Cs2BeCrS4 (Fddd) by r2SCAN+rVV10 → mean Bader basin volume (Cs) 37.8 Å³, mean Bader basin volume (Be) 2.0 Å³, mean Bader basin volume (Cr) 10.3 Å³, mean Bader basin volume (S) 34.4 Å³
LaMg2AuSn (I4mm) by r2SCAN meta-GGA → colour CIELAB (L*) 79, colour CIELAB (a*) 4, colour CIELAB (b*) 0.00, colour CIELAB (C*) 4
BaLa (P4/nmm) by r2SCAN meta-GGA → resistivity times mean free path along worst axis 36.1 ×10⁻¹⁶ Ω m², spin polarisation of current -12 %
HfZrCo (Fmmm) by r2SCAN meta-GGA → largest spin moment within a sphere 0.80 μB
Li4MnF7 (P-1) by r2SCAN+U shifted to the HSE06 gap → refractive index at long wavelengths 1.47, electronic permittivity 2.15, refractive index at 589 nm 1.48, birefringence at long wavelengths 0.072, birefringence at 589 nm 0.076, Abbe number 58
V2Se9 (C2/c) by r2SCAN+rVV10 → elastic constant (C46) 2.7 GPa
MnAl2SeS3 (P1) by r2SCAN meta-GGA → bulk modulus 44 GPa
TaWSi (Pnma) by r2SCAN meta-GGA → elastic constant (C11) 380 GPa, elastic constant (C12) 237 GPa, elastic constant (C13) 160 GPa, elastic constant (C22) 314 GPa, elastic constant (C23) 172 GPa, elastic constant (C33) 453 GPa
La2ZrPt4Ga3 (P-4m2) by r2SCAN meta-GGA → field gradient Vzz (La) 6.53 ×10²¹ V/m², field gradient's asymmetry (La) 0.34, quadrupole coupling size (La) 32.5 MHz, highest NQR line (La) 6.89 MHz, field gradient Vzz (Zr) 6.90 ×10²¹ V/m², field gradient's asymmetry (Zr) 0.00
Th2Pt3CuAl4 (P-4m2) by r2SCAN meta-GGA → quadrupole coupling size (Cu) 7.14 MHz, highest NQR line (Cu) 3.57 MHz
La3Ga3Si (Imm2) by r2SCAN meta-GGA → elastic constant (C44) 37.4 GPa, elastic constant (C55) 37.3 GPa, elastic constant (C66) 50.6 GPa
matlockite-type barium fluoride iodide by r2SCAN+rVV10 → electron density of states mass 0.51 m_e, effective density of conduction states at 300 K 9.1e+18 per cm³, distance to the next conduction band 0.57 eV, hole mass 1.8 m_e, hole density of states mass 3.7 m_e, effective density of valence states at 300 K 1.8e+20 per cm³
Hf3TiN (C2/m) by r2SCAN meta-GGA → field gradient Vzz (Ti) 4.29 ×10²¹ V/m², field gradient's asymmetry (Ti) 0.77, quadrupole coupling size (Ti) 25.6 MHz, highest NQR line (Ti) 5.15 MHz, field gradient Vzz (N) -0.45 ×10²¹ V/m², field gradient's asymmetry (N) 0.38
La14Co3Au6 (P3m1) by r2SCAN meta-GGA → net moment 0.01 μB per atom
ScFeIn2 (Cmcm) by r2SCAN meta-GGA → resistivity times mean free path along worst axis 19.8 ×10⁻¹⁶ Ω m², spin polarisation of current 30 %
Nb3Mo3Si2 (R32) by r2SCAN meta-GGA → quadrupole coupling size (Mo) 5.57 MHz, highest NQR line (Mo) 1.67 MHz, field gradient Vzz (Si) 0.04 ×10²¹ V/m², field gradient's asymmetry (Si) 0.00
(H3O)BePO4 (Pna2_1) by r2SCAN meta-GGA → calculated band gap 6.27 eV
La2IrSi (P2_1/m), 193Ir Mössbauer spectroscopy by r2SCAN meta-GGA → isomer shift against Ir metal (Ir) 1.60 mm/s
K3Tl3SnBr8 (R-3m) by r2SCAN+rVV10 → mean Bader basin volume (K) 21.9 Å³, mean Bader basin volume (Tl) 33.4 Å³, mean Bader basin volume (Sn) 23.9 Å³, mean Bader basin volume (Br) 42.3 Å³
CsLiSeO3·2H2O (Cm) by r2SCAN meta-GGA → mean Bader basin volume (Cs) 37.6 Å³, mean Bader basin volume (Li) 3.1 Å³, mean Bader basin volume (H) 1.8 Å³, mean Bader basin volume (Se) 17.9 Å³, mean Bader basin volume (O) 18.7 Å³
La3Cu2Sn4 (C2/m) by r2SCAN meta-GGA → plasma frequency 2.64 eV, rms Fermi velocity 4.50 ×10⁵ m/s, resistivity times mean free path 33.1 ×10⁻¹⁶ Ω m², lowest plasma frequency 2.14 eV, highest plasma frequency 2.94 eV, resistivity times mean free path along best axis 26.9 ×10⁻¹⁶ Ω m²
Ti2RhIn (P4/mmm) by r2SCAN meta-GGA → elastic constant (C11) 265 GPa, elastic constant (C12) 66.4 GPa, elastic constant (C13) 77.6 GPa, elastic constant (C33) 212 GPa, elastic constant (C44) 69.4 GPa, elastic constant (C66) 47.8 GPa
La3Al2Sn2 (Immm) by r2SCAN meta-GGA → shear modulus 39.4 GPa, Young's modulus 97.0 GPa, Poisson ratio 0.23, density 5.75 g/cm³, hydrostatic bulk modulus 59.3 GPa, universal anisotropy index 0.47
Y2AuAl8 (P4/mmm) by r2SCAN meta-GGA → interband ε2 (3 eV) 22, interband ε2 (5 eV) 7.3
NiGa2 (Fm-3m) by r2SCAN meta-GGA → electrons per atom (filled shells, Ni 3d) 8.9, band centre from the Fermi level (filled shells, Ni 3d) -2.17 eV, electrons per atom (filled shells, Ga 4s) 1.1, band centre from the Fermi level (filled shells, Ga 4s) -6.63 eV, electrons per atom (filled shells, Ga 4p) 2.1, band centre from the Fermi level (filled shells, Ga 4p) -3.81 eV
prilocaine (C13H20N2O) (P-1) by r2SCAN meta-GGA → r2SCAN gap without the coupling 4.40 eV
NbVO4 (C2221) by HSE06 hybrid DFT → sizes of the largest moments within atomic spheres (V) 1.54 μB
LaMg2VN4 (Pmn2_1) by r2SCAN shifted to the HSE06 gap → refractive index at long wavelengths 2.43, electronic permittivity 5.91, refractive index at 589 nm 2.56, birefringence at long wavelengths 0.086, birefringence at 589 nm 0.105, Abbe number 14
BaPd4Bi12 (Im-3) by r2SCAN+rVV10 → bulk modulus 69 GPa
La4RhPd3 (Pmm2) by r2SCAN meta-GGA → interband ε2 (3 eV) 14, interband ε2 (5 eV) 8.1
rubidium tetrafluoroaluminate (RbAlF4) (P4/mmm) by r2SCAN shifted to the HSE06 gap → refractive index at long wavelengths 1.41, electronic permittivity 1.98, refractive index at 589 nm 1.41, birefringence at long wavelengths 0.008, birefringence at 589 nm 0.008, Abbe number 130
WCr5 (Cmmm) by r2SCAN meta-GGA → bulk modulus 142 GPa